DFT results

Within PBEsol, Ga substituting for Sn in chalcopyrite CdSnAs2 (I-42d) (1 in 8) is found to have a substitution energy of 0.1 eV. A neutral Ni vacancy (VNi) in tetragonal K₃NiO₂ (P4₁2₁2) (24-site supercell) was studied in PBEsol, where its net spin moment of the cell equals 4 μB and its largest spin moment on one atom equals 0.933 μB. a trigonal NaRhS₂(11-20) slab (P-3m1) (7.2 Å thick film) was studied in rSCAN, where its electron affinity equals 4.3 eV. Within rev-vdW-DF2, a monoclinic PbCdSn₂Te₄(010) slab (C2/m) (4.4 Å thick film) is found to have a computed band gap of 1.0 eV. A Hg dopant on a Ga site (HgGa) (9-fold site) in hexagonal SrPt₆Ga₄ (P-6m2) (1 out of 12) was studied in PBEsol, where its substitution energy equals 2.5 eV. Within PET-OMat-S (machine-learned potential), a neutral Mg vacancy (VMg) in trigonal MgBe₂N₂ (P-3m1) (supercell size: 45 atoms, reference: pure elements) is found to have a defect formation energy of 4.0 eV. Within BLYP, a neutral Te-on-Sb antisite defect (TeSb) in monoclinic Na₂AcSbTe₄ (P2/m) (supercell size: 32 atoms, reference: pure elements) (remark: doubtful: it includes the strain energy of another functional's geometry) is found to have a defect formation energy of 1.3 eV. Within r2SCAN, orthorhombic Mn₄AlGe (Pmc2₁) (remark: doubtful: the cells may differ in a second way, such as a distortion that only some of them made, so their differences needn't come from the stated change) is found to have a lattice constant a of 3.935 Å, a lattice constant b of 7.950 Å and a lattice constant c of 5.344 Å. A Fe dopant on a Co site (FeCo) (site 4 of 8) in trigonal Co₄NiCu (P3m1) (4.17% Fe doping) was studied in r²SCAN+rVV10, where its density of states within about 0.4 eV of the Fermi level equals 0.735 states/eV per atom, its spin polarisation near the Fermi level equals -63.19 %, its net spin moment of the cell equals 47.3 μB and its largest spin moment on one atom equals 2.820 μB. A neutral native Rb interstitial (Rbᵢ) in cubic Rb₂MnI₆ (Fm-3m) (36-site supercell) was studied in LDA, where its net spin moment of the cell equals 13 μB and its largest spin moment on one atom equals 3.515 μB. Within r²SCAN+rVV10, tetragonal Mg₅PdAl (P4/mmm) is found to have a density of states within about 0.4 eV of the Fermi level of 0.329 states/eV per atom. Within rMS-RPBEl, monoclinic SnGe₆Si (Cm) is found to have a density of states within about 0.4 eV of the Fermi level of 0.040 states/eV per atom. tetragonal Co₅Pd₃ (I4/mmm) was studied in PBEsol, where its bulk modulus equals 216 GPa. A Bi dopant on a Ca site (BiCa) in orthorhombic Ca₂CuO₃ (Immm) (1 out of 10) was studied in MS-B86bl, where its density of states within about 0.4 eV of the Fermi level equals 0.182 states/eV per atom. Within PBEsol, a neutral Se vacancy (VSe) (site 4 of 4) in monoclinic CsCr₅Se₈ (C2/m) (supercell size: 28 atoms, reference: pure elements) (remark: doubtful: it relaxed to a cell whose proportions differ from the given one's by over 8%) is found to have a defect formation energy of 2.5 eV. An Ir dopant on a Co site (IrCo) in tetragonal TaCoCuAl (P4mm) (1 out of 8) was studied in HSE06 (remark: doubtful: the cell isn't fully relaxed), where its density of states within about 0.4 eV of the Fermi level equals 0.410 states/eV per atom. a tetragonal Zr₄NO(110) slab (I4₁md) (10.7 Å thick film) was studied in PBEsol, where its density of states within about 0.2 eV of the Fermi level equals 1.016 states/eV per atom. Within HSE06+D3(BJ), Hf4S3Se4Te (P3m1) is found to have an elastic constant C33 of 57.89 GPa, an elastic constant C44 of 17.59 GPa and a Poisson's ratio (Hill average) of 0.208. Within MS0, a neutral Cd interstitial in Cd8S7Se (R3m) (48-atom cell, from the pure elements) (remark: doubtful: it includes the strain energy of another functional's geometry) is found to have a defect formation energy of 2.6 eV. Within HSE06, a Hf dopant on an Y site (HfY) in monoclinic YWN₃ (P2₁/m) (1 out of 8) (remark: doubtful: the k-mesh, or the interpolation on it, may be too coarse) is found to have a computed widest gap near the Fermi level of 2.156 eV. Within vdW-DF-cx, a rhombohedral La₂SbSe(11-20) slab (R-3m) (8.9 Å thick film) (remark: doubtful: it includes the strain energy of another functional's geometry) is found to have a surface energy of 1.1 J/m². Within r2SCAN, a freestanding sheet of Hf₃TaSe₈ is found to have a lattice constant a of 3.699 Å, a lattice constant b of 12.84 Å and a height between the outermost atoms of 3.163 Å. A H dopant on an O site (HO) (site 3 of 4) in monoclinic YLuGe₂O₇ (C2) (1 out of 21) was studied in HSE06, where its computed widest gap near the Fermi level equals 3.209 eV, its computed gap between filled and empty levels equals 1.177 eV, its net spin moment of the cell equals 1 μB and its largest spin moment on one atom equals 0.094 μB. Within MACE-MPA-0 (machine-learned potential), a neutral Al vacancy in In3AlP4 (I-42m) (32-atom cell, from the pure elements) is found to have a defect formation energy of 3.7 eV.